{"formula": "ruthenium dioxide (RuO2)", "sg": "P42/mnm", "case": "rutile type, shear system (010)[001], other stress components held at zero", "xc": "r2SCAN", "remark": "run without spin, though a magnetic state lies lower at the highest stress", "elastic strain energy per atom at a shear strain of 1.4% [meV per atom]": 0.8, "elastic strain energy per atom at a shear strain of 3.5% [meV per atom]": 4.9, "elastic strain energy per atom at a shear strain of 7% [meV per atom]": 19.5, "elastic strain energy per atom at a shear strain of 10.5% [meV per atom]": 43.8, "elastic strain energy per atom at a shear strain of 14% [meV per atom]": 77.4, "elastic strain energy per atom at a shear strain of 17.5% [meV per atom]": 120.1}
{"formula": "gallium antimonide (GaSb)", "sg": "F-43m", "case": "under uniaxial strain perpendicular to (111), in-plane lattice parameters fixed", "xc": "r2SCAN", "strain energy at 1.2% tensile strain [meV per atom]": 1.4, "strain energy at 3% tensile strain [meV per atom]": 8.5, "strain energy at 6% tensile strain [meV per atom]": 32.5, "strain energy at 9% tensile strain [meV per atom]": 68.8, "strain energy at 12% tensile strain [meV per atom]": 114.4, "strain energy at 15% tensile strain [meV per atom]": 165.2}
{"formula": "boron arsenide (BAs)", "sg": "F-43m", "case": "under uniaxial compression along [110], all other stress components relaxed", "xc": "r2SCAN", "elastic strain energy per atom under a compressive strain of 0.8% [meV per atom]": 0.9, "elastic strain energy per atom under a compressive strain of 2% [meV per atom]": 5.7, "elastic strain energy per atom under a compressive strain of 4% [meV per atom]": 23.8, "elastic strain energy per atom under a compressive strain of 6% [meV per atom]": 55.9, "elastic strain energy per atom under a compressive strain of 8% [meV per atom]": 104.0, "elastic strain energy per atom under a compressive strain of 10% [meV per atom]": 169.9}
{"formula": "iridium monosilicide (IrSi)", "sg": "Pnma", "case": "MnP structure with b < a < c, sheared on the (100) plane in the [010] direction, remaining stresses relaxed to zero", "xc": "r2SCAN", "elastic strain energy per atom at a shear strain of 17.5% [meV per atom]": 91.2}
{"formula": "germanium (Ge)", "sg": "Fd-3m", "case": "periodically ordered alloy containing 1 O_Ge per 16 Ge lattice sites, neutral Imm2-Ge15O under uniaxial tensile stress along [111]", "xc": "r2SCAN", "remark": "the cell distorts with no load, and only one orientation of that was followed", "strain energy at 15% tensile strain [meV per atom]": 140.9, "strain energy at 17.5% tensile strain [meV per atom]": 179.7, "strain energy at 20% tensile strain [meV per atom]": 218.7, "strain energy at 22.5% tensile strain [meV per atom]": 255.8}
{"formula": "RuSi", "sg": "Pm-3m", "case": "in compression along [111], other stresses relaxed", "xc": "r2SCAN", "remark": "past the first instability in r2SCAN", "elastic strain energy per atom under a compressive strain of 24% [meV per atom]": 2137.9, "elastic strain energy per atom under a compressive strain of 26% [meV per atom]": 2746.7, "elastic strain energy per atom under a compressive strain of 28% [meV per atom]": 3475.6, "elastic strain energy per atom under a compressive strain of 30% [meV per atom]": 4345.2}
{"formula": "molybdenum disilicide (MoSi2)", "sg": "P6222", "case": "C40 structure, uniaxial tension along [2-1-10], all other stress components relaxed", "xc": "r2SCAN", "remark": "treated as a metal, though r2SCAN gives it a small gap", "strain energy at 1% tensile strain [meV per atom]": 1.6, "strain energy at 2.5% tensile strain [meV per atom]": 9.7, "strain energy at 5% tensile strain [meV per atom]": 36.3, "strain energy at 7.5% tensile strain [meV per atom]": 75.9, "strain energy at 10% tensile strain [meV per atom]": 125.7, "strain energy at 12.5% tensile strain [meV per atom]": 182.6}
{"formula": "equiatomic iron-cobalt (CoFe)", "sg": "Pm-3m", "case": "(110)[1-11] shear loading, all other σij = 0", "xc": "PBEsol", "elastic strain energy per atom at a shear strain of 1.4% [meV per atom]": 0.5, "elastic strain energy per atom at a shear strain of 3.5% [meV per atom]": 3.0, "elastic strain energy per atom at a shear strain of 7% [meV per atom]": 11.8, "elastic strain energy per atom at a shear strain of 10.5% [meV per atom]": 25.4, "elastic strain energy per atom at a shear strain of 14% [meV per atom]": 42.3, "elastic strain energy per atom at a shear strain of 16.2% [meV per atom]": 53.5}
{"formula": "indium phosphide (InP)", "sg": "F-43m", "case": "periodically ordered alloy containing 1 Ge_In per 8 In lattice sites, F-43m In7GeP8 cell, zero net charge, (111)[11-2] shear deformation with all other strains free to relax", "xc": "r2SCAN", "elastic strain energy per atom at a shear strain of 42% [meV per atom]": 178.6}
{"formula": "SnS2", "sg": "P-3m1", "case": "1T polytype, in tension along [10-10], other stresses relaxed", "xc": "r2SCAN+rVV10", "strain energy at 1% tensile strain [meV per atom]": 0.9, "strain energy at 2.5% tensile strain [meV per atom]": 5.3, "strain energy at 5% tensile strain [meV per atom]": 20.0, "strain energy at 7.5% tensile strain [meV per atom]": 42.5, "strain energy at 10% tensile strain [meV per atom]": 70.9, "strain energy at 12.5% tensile strain [meV per atom]": 103.5}
{"formula": "tantalum trialuminide (TaAl3)", "sg": "I4/mmm", "case": "D0₂₂-type, [110] shear on (001), only the resolved shear stress nonzero", "xc": "r2SCAN", "remark": "past the first instability in r2SCAN", "elastic strain energy per atom at a shear strain of 21% [meV per atom]": 218.7, "elastic strain energy per atom at a shear strain of 24.5% [meV per atom]": 278.5, "elastic strain energy per atom at a shear strain of 28% [meV per atom]": 337.9, "elastic strain energy per atom at a shear strain of 31.5% [meV per atom]": 396.9, "elastic strain energy per atom at a shear strain of 35% [meV per atom]": 454.9}